Calculated properties

Within BEEF-vdW on rev-vdW-DF2 geometries, an ordered monolayer of the alcohol C10H5F17O (R-OH → RO* + H*, R = 1H,1H,2H,2H-perfluorodecyl, H* on a surface anion) on uncoated wurtzite-phase ZnO (10-10) (remark: not checked against measurements; a small difference, which magnifies errors; at one density or more, protons moved, so the layer isn't quite the equation's product) is found to have a reaction energy ΔE<sub>r</sub> per molecule inserted into the monolayer (from 1.99 to 2.39 molecules/nm², negative if downhill) of -1.5 eV and a reaction energy ΔE<sub>r</sub> per molecule inserted into the monolayer (from 2.39 to 2.98 molecules/nm², negative if downhill) of -2.1 eV. An ordered monolayer of the alcohol C10H5F17O (R-OH → RO* + ½ H2, R = 1H,1H,2H,2H-perfluorodecyl) on adsorbate-free Au(111) surface was studied in BEEF-vdW on rev-vdW-DF2 geometries (remark: not checked against measurements; without the herringbone reconstruction; a small difference, which magnifies errors), where its reaction energy ΔE<sub>r</sub> per molecule inserted into the monolayer (from 2.29 to 2.75 molecules/nm², negative if downhill) equals 0.3 eV and its reaction energy ΔE<sub>r</sub> per molecule inserted into the monolayer (from 2.75 to 3.43 molecules/nm², negative if downhill) equals 0.1 eV. An ordered monolayer of the carboxylic acid C8H8O2 (R-COOH → RCOO* + H*, R = benzyl, H* on a surface anion) on bare m-WO<sub>3</sub>(001) surface was studied in r2SCAN+rVV10 on rev-vdW-DF2 geometries (remark: not checked against measurements; a small difference, which magnifies errors; at one density or more, protons moved, so the layer isn't quite the equation's product), where its reaction energy ΔE<sub>r</sub> per molecule inserted into the monolayer (from 1.84 to 3.69 molecules/nm², negative if downhill) equals -1.8 eV. Within BEEF-vdW on rev-vdW-DF2 geometries, an ordered monolayer of the thiol C7H8S (R-SH → RS* + H*, R = benzyl, H* on a surface anion) on bare anatase TiO2(101) (remark: not checked against measurements; a small difference, which magnifies errors; at one density or more, protons moved, so the layer isn't quite the equation's product) is found to have a reaction energy ΔE<sub>r</sub> per molecule inserted into the monolayer (from 2.58 to 3.45 molecules/nm², negative if downhill) of -0.5 eV and a reaction energy ΔE<sub>r</sub> per molecule inserted into the monolayer (from 3.45 to 5.17 molecules/nm², negative if downhill) of 0.4 eV. Within BEEF-vdW on rev-vdW-DF2 geometries, an ordered monolayer of the amine C10H6F17N (R-NH2 → RNH2*, R = 1H,1H,2H,2H-perfluorodecyl) on clean GaN(10-10) (remark: not checked against measurements; a small difference, which magnifies errors; at one density or more, protons moved, so the layer isn't quite the equation's product) is found to have a reaction energy ΔE<sub>r</sub> per molecule inserted into the monolayer (from 2.03 to 2.43 molecules/nm², negative if downhill) of -3.0 eV and a reaction energy ΔE<sub>r</sub> per molecule inserted into the monolayer (from 2.43 to 3.04 molecules/nm², negative if downhill) of -2.5 eV. Within BEEF-vdW on rev-vdW-DF2 geometries, an ordered monolayer of the thiol C11H24S (R-SH → RS* + ½ H2, R = undecyl) on adsorbate-free Ir(111) surface (remark: not checked against measurements; a thicker slab probably binds a little more strongly; a small difference, which magnifies errors) is found to have a reaction energy ΔE<sub>r</sub> per molecule inserted into the monolayer (from 3.93 to 4.49 molecules/nm², negative if downhill) of -1.7 eV and a reaction energy ΔE<sub>r</sub> per molecule inserted into the monolayer (from 4.49 to 5.24 molecules/nm², negative if downhill) of -2.3 eV. An ordered monolayer of the sulfonic acid C12H26O3S (R-SO3H → RSO3* + H*, R = dodecyl, H* on a surface anion) on bare tetragonal SrTiO3(001), TiO2-ended was studied in rev-vdW-DF2 (remark: not checked against measurements; a small difference, which magnifies errors), where its reaction energy ΔE<sub>r</sub> per molecule inserted into the monolayer (from 2.20 to 3.30 molecules/nm², negative if downhill) equals -4.0 eV and its reaction energy ΔE<sub>r</sub> per molecule inserted into the monolayer (from 3.30 to 4.95 molecules/nm², negative if downhill) equals -1.6 eV. Within BEEF-vdW on rev-vdW-DF2 geometries, an ordered monolayer of the alkene C9H10 (Si-H* + R-CH=CH2 → Si-CH2CH2R*, R = benzyl) on H-capped Si(111) (every first-layer Si bearing a single H) (remark: not checked against measurements; a small difference, which magnifies errors) is found to have a reaction energy ΔE<sub>r</sub> per molecule inserted into the monolayer (from 3.13 to 3.91 molecules/nm², negative if downhill) of -1.1 eV and a reaction energy ΔE<sub>r</sub> per molecule inserted into the monolayer (from 3.91 to 5.21 molecules/nm², negative if downhill) of 1.0 eV. An ordered monolayer of the amine C12H27N (R-NH2 → RNH2*, R = dodecyl) on adsorbate-free Ag(111) surface was studied in BEEF-vdW on rev-vdW-DF2 geometries (remark: not checked against measurements; a small difference, which magnifies errors), where its reaction energy ΔE<sub>r</sub> per molecule inserted into the monolayer (from 3.97 to 4.63 molecules/nm², negative if downhill) equals -1.1 eV. An ordered monolayer of the thiol C18H38S (R-SH → RS* + ½ H2, R = octadecyl) on bare Re(0001) was studied in optB88-vdW on rev-vdW-DF2 geometries (remark: not checked against measurements; a small difference, which magnifies errors), where its reaction energy ΔE<sub>r</sub> per molecule inserted into the monolayer (from 3.81 to 4.36 molecules/nm², negative if downhill) equals -4.1 eV and its reaction energy ΔE<sub>r</sub> per molecule inserted into the monolayer (from 4.36 to 5.08 molecules/nm², negative if downhill) equals -2.3 eV. Within r2SCAN+rVV10 on rev-vdW-DF2 geometries, an ordered monolayer of the carboxylic acid C12H25NO2 (R-COOH → RCOO* + H*, R = 11-aminoundecyl, H* on a surface anion) on clean AlN(10-10) (remark: not checked against measurements; a small difference, which magnifies errors) is found to have a reaction energy ΔE<sub>r</sub> per molecule inserted into the monolayer (from 2.59 to 3.24 molecules/nm², negative if downhill) of -5.9 eV and a reaction energy ΔE<sub>r</sub> per molecule inserted into the monolayer (from 3.24 to 4.32 molecules/nm², negative if downhill) of -3.3 eV. An ordered monolayer of the phosphonic acid C6H2F5O3P (R-PO(OH)2 → RPO3H* + H*, R = pentafluorophenyl, H* on a surface anion) on unpassivated (110) face of rutile-structured SnO<sub>2</sub> was studied in rev-vdW-DF2 (remark: not checked against measurements; sensitive to the slab's thickness; a small difference, which magnifies errors; at one density or more, protons moved, so the layer isn't quite the equation's product), where its reaction energy ΔE<sub>r</sub> per molecule inserted into the monolayer (from 1.86 to 2.33 molecules/nm², negative if downhill) equals -3.8 eV and its reaction energy ΔE<sub>r</sub> per molecule inserted into the monolayer (from 2.33 to 3.11 molecules/nm², negative if downhill) equals -2.1 eV. Within rev-vdW-DF2, an ordered monolayer of the alcohol C10H5F17O (R-OH → RO* + ½ H2, R = 1H,1H,2H,2H-perfluorodecyl) on adsorbate-free Cu(100) surface (remark: not checked against measurements; a small difference, which magnifies errors) is found to have a reaction energy ΔE<sub>r</sub> per molecule inserted into the monolayer (from 2.25 to 2.63 molecules/nm², negative if downhill) of -1.1 eV and a reaction energy ΔE<sub>r</sub> per molecule inserted into the monolayer (from 2.63 to 3.16 molecules/nm², negative if downhill) of -0.9 eV. An ordered monolayer of the amine C8H19N (R-NH2 → RNH2*, R = octyl) on bare θ-TaN(0001), Ta termination was studied in optB88-vdW on rev-vdW-DF2 geometries (remark: not checked against measurements; the uncoated surface has a lower, rebuilt form; a small difference, which magnifies errors), where its reaction energy ΔE<sub>r</sub> per molecule inserted into the monolayer (from 3.84 to 4.48 molecules/nm², negative if downhill) equals -1.7 eV and its reaction energy ΔE<sub>r</sub> per molecule inserted into the monolayer (from 4.48 to 5.38 molecules/nm², negative if downhill) equals -1.3 eV. An ordered monolayer of the phosphonic acid C4H11O3P (R-PO(OH)2 → RPO3* + H2, R = butyl) on adsorbate-free Ta(110) surface was studied in r2SCAN+rVV10 on rev-vdW-DF2 geometries (remark: not checked against measurements; a small difference, which magnifies errors), where its reaction energy ΔE<sub>r</sub> per molecule inserted into the monolayer (from 3.72 to 4.35 molecules/nm², negative if downhill) equals -2.3 eV and its reaction energy ΔE<sub>r</sub> per molecule inserted into the monolayer (from 4.35 to 5.21 molecules/nm², negative if downhill) equals -3.2 eV. Within r2SCAN+rVV10 on rev-vdW-DF2 geometries, an ordered monolayer of the sulfonic acid C8H18O3S (R-SO3H → RSO3* + ½ H2, R = octyl) on clean NiAl(110) (remark: not checked against measurements; a small difference, which magnifies errors) is found to have a reaction energy ΔE<sub>r</sub> per molecule inserted into the monolayer (from 3.46 to 4.33 molecules/nm², negative if downhill) of -2.5 eV.